Simulation summary

tetragonal Ni₁₄SnSb (P4/mmm) was studied in r²SCAN, where its closest Ni–Ni contact distance equals 2.45 Å, its minimum Ni–Sb interatomic distance equals 2.55 Å and its minimum Ni–Sn interatomic distance equals 2.55 Å.
Within r²SCAN, tetragonal Pd₉PtAl₂ (P4/mmm) is found to have a minimum Pd–Al interatomic distance of 2.70 Å, a closest Pd–Pd contact distance of 2.71 Å and a minimum Pd–Pt interatomic distance of 2.76 Å.
Within r²SCAN+rVV10, cubic Cs₂AgAsI₆ (Fm3̄m) is found to have a minimum As–I interatomic distance of 2.87 Å, a minimum Ag–I interatomic distance of 2.95 Å and a minimum Cs–I interatomic distance of 4.11 Å.
Within r²SCAN, La2NiAuC (P4/mmm) is found to have a minimum Ni–C interatomic distance of 1.83 Å, a minimum La–C interatomic distance of 2.69 Å and a minimum La–Au interatomic distance of 3.25 Å.
monoclinic DyI₂Cl (C2/m) was studied in r²SCAN+rVV10, where its minimum Dy–Cl interatomic distance equals 2.64 Å and its minimum Dy–I interatomic distance equals 3.01 Å.
orthorhombic HfTaNb₃ (Cmcm) was studied in r²SCAN, where its minimum Ta–Nb interatomic distance equals 2.83 Å, its closest Nb–Nb contact distance equals 2.87 Å and its minimum Hf–Nb interatomic distance equals 2.90 Å.
tetragonal Sc₄AsSe₄ (I4/m) was studied in r²SCAN, where its minimum Sc–As interatomic distance equals 2.61 Å and its minimum Sc–Se interatomic distance equals 2.71 Å.
Within r²SCAN, Hf2Ni7 (C2/m) is found to have a closest Ni–Ni contact distance of 2.31 Å and a minimum Hf–Ni interatomic distance of 2.68 Å.